Crystal	Symmetry	Case	Theory	Remark	Result
monoclinic ordered In<sub>0.75</sub>Al<sub>0.25</sub>P<sub>0.75</sub>As<sub>0.25</sub>	Cm	neutral indium antisite on the phosphorus site (site 1 of 2), 32-atom supercell	r²SCAN	-	average outward displacement of the defect's nearest neighbors 0.189 angstrom; greatest distance moved by any host atom 0.299 angstrom
CaCu6As2	P4/mmm	neutral Cu vacancy (14-fold site), 36-atom cell	r²SCAN	-	average outward displacement of the defect's nearest neighbors -0.040 angstrom; greatest distance moved by any host atom 0.118 angstrom
Cu7BiO12	Im-3	neutral Bi-on-Cu antisite (4-fold site), 40-atom cell	r²SCAN	-	average outward displacement of the defect's nearest neighbors 0.171 angstrom; greatest distance moved by any host atom 0.172 angstrom
Au5In	P2/m	neutral In-on-Au antisite (site 2 of 3), 36-atom cell	r²SCAN	-	average outward displacement of the defect's nearest neighbors 0.015 angstrom; greatest distance moved by any host atom 0.138 angstrom
rhombohedral Ba<sub>2</sub>Sr<sub>2</sub>Ca<sub>3</sub>	R-3m	neutral calcium antisite on the barium site, 28-atom supercell	r²SCAN	doubtful: the result may have an error that comes from the set-up or the analysis	average outward displacement of the defect's nearest neighbors -0.049 angstrom
tetragonal Ti<sub>5</sub>TaSb<sub>2</sub>	P-4m2	neutral missing titanium atom (site 2 of 2), 32-atom supercell	r²SCAN	-	average outward displacement of the defect's nearest neighbors 0.014 angstrom; greatest distance moved by any host atom 0.192 angstrom
Hf3Co4Ge4	Immm	neutral Co-on-Hf antisite (12-fold site), 33-atom cell	PBEsol	-	average outward displacement of the defect's nearest neighbors -0.052 angstrom; greatest distance moved by any host atom 0.144 angstrom
monoclinic ordered Ta<sub>0.125</sub>Nb<sub>0.875</sub>As<sub>0.375</sub>P<sub>0.625</sub>	C2	neutral missing phosphorus atom (site 1 of 3), 32-atom supercell	r²SCAN	-	average outward displacement of the defect's nearest neighbors 0.037 angstrom; greatest distance moved by any host atom 0.093 angstrom
Fe3Co4Pt	I4/mmm	neutral Fe-on-Pt antisite, 32-atom cell	PBEsol	doubtful: the result may have an error that comes from the set-up or the analysis	average outward displacement of the defect's nearest neighbors -0.037 angstrom
monoclinic Pd<sub>5</sub>Al<sub>6</sub>	C2/m	neutral palladium antisite on the aluminum site (13-fold site), 33-atom supercell	r²SCAN	-	average outward displacement of the defect's nearest neighbors 0.014 angstrom; greatest distance moved by any host atom 0.198 angstrom
orthorhombic CuInHfO<sub>4</sub>	Pmc2<sub>1</sub>	neutral missing hafnium atom, 28-atom supercell	r²SCAN	-	average outward displacement of the defect's nearest neighbors 0.173 angstrom; greatest distance moved by any host atom 0.877 angstrom
cubic YbPtSb	F-43m	neutral platinum antisite on the ytterbium site, 24-atom supercell	r²SCAN	-	average outward displacement of the defect's nearest neighbors -0.183 angstrom; greatest distance moved by any host atom 0.183 angstrom